Calculations on a Bi_Pb center in Sr₂PbSnO₆ (P2₁/c, monoclinic) (1 out of 4) with r2SCAN+SOC yield a computed largest gap near E_F of 1.276 eV and a computed HOMO-LUMO gap of 0.000 eV. Calculations on a neutral In_Ga center (site 1 of 2) in InGaBAs₃ (P1, triclinic) (24-site supercell, all Δμ = 0 relative to the elemental phases) with rev-vdW-DF2 (remark: doubtful: it includes the strain energy of another functional's geometry) yield a formation enthalpy of 0.45 eV. With DFT (PBEsol), we obtain for the (110) CuInSn₂ surface (P4/mmm, tetragonal) (d_slab = 6.8 Å) a surface formation energy of 0.39 J/m². Calculations on RbMgCrBr₆ (P312, trigonal) with r2SCAN+rVV10 yield a hole eff. mass (directional harmonic avg.) of 3.540 m_e and a maximum local spin moment of 2.959 μB. With DFT (PBEsol), we obtain for O substituting for C in Nb2GaC MAX phase (P63/mmc) (1 in 8) a ΔE_sub of -1.23 eV. Calculations on a neutral Cu_Mo center in Ti₄MoCu₃ (P4/mmm, tetragonal) (calculated in a cell of 32 atoms) with r2SCAN meta-GGA yield an avg. 1NN radial relaxation around the defect (+ outward, − inward) of 0.019 Å and a maximum host-atom displacement Δr_max of 0.102 Å. With OFR2, we obtain for P substituting for As (site 4 of 4) in In7GaAs4Sb4 (Pm) (1 in 8) (remark: doubtful: it includes the strain energy of another functional's geometry) a ΔE_sub of 0.05 eV. Calculations on double perovskite La₂FeCoO₆ (R3̄, rhombohedral) with HSE06 hybrid DFT yield a heat of formation of -2.62 eV per atom.